First-principles data

Hf3Os2Tl in P4/mmm was studied in DFT-r2SCAN, where its density equals 16.22 g/cm³, its cohesive energy equals 6.70 eV/atom and its states at Fermi level equals 0.45 per eV per atom.

Within DFT-r2SCAN, MgSiP2 in Pna21 is found to have a density of 2.26 g/cm³, an energy above competing phases of -75 meV/atom and a cohesive energy of 3.81 eV/atom. Experimentally, MgSiP2 (chalcopyrite, I-42d) has a density of 2.3 g/cm³ (298 K, X-ray).

Cs5Cd3F11 in P4/mmm was studied in r²SCAN+rVV10, where its density equals 5.35 g/cm³, its energy above competing phases equals 8 meV/atom and its cohesive energy equals 3.74 eV/atom.

Zn2SiS4 in I-4 was studied in DFT-r2SCAN, where its density equals 3.40 g/cm³ and its energy above competing phases equals 25 meV/atom.

Within DFT-r2SCAN, Ti5TaPd8 in P4mm (spin polarization neglected) is found to have a density of 9.65 g/cm³, a cohesive energy of 5.12 eV/atom and a states at Fermi level of 0.732 per eV per atom.

Sr2LaSb3O11 in Pn-3 was studied in DFT-r2SCAN, where its density equals 6.15 g/cm³, its energy above competing phases equals 148 meV/atom and its cohesive energy equals 5.00 eV/atom.

Ti4ON in I41md was studied in DFT-r2SCAN, where its density equals 5.01 g/cm³, its energy above competing phases equals 23 meV/atom, its cohesive energy equals 6.09 eV/atom and its states at Fermi level equals 0.44 per eV per atom.

Within r²SCAN+rVV10, Cs2Li2BeAl2As4 in Ibam is found to have a density of 4.23 g/cm³, an energy above competing phases of 183 meV/atom and a cohesive energy of 3.11 eV/atom.

ZnFe7Si4O16 in Pc was studied in r²SCAN+U, where its density equals 4.45 g/cm³ and its energy above competing phases equals 10 meV/atom.

Within r²SCAN+rVV10, Cs2PdAu2 in Immm is found to have a density of 8.65 g/cm³, an energy above competing phases of 58 meV/atom, a cohesive energy of 2.93 eV/atom and a states at Fermi level of 0.33 per eV per atom.

NaLa2Zr2Ta3S10 in Cm was studied in DFT-r2SCAN, where its density equals 6.01 g/cm³, its energy above competing phases equals 89 meV/atom and its cohesive energy equals 5.81 eV/atom.

Rh6CdIn5 in Cmmm was studied in DFT-r2SCAN, where its density equals 11.00 g/cm³, its energy above competing phases equals -2 meV/atom, its cohesive energy equals 4.29 eV/atom and its states at Fermi level equals 0.23 per eV per atom.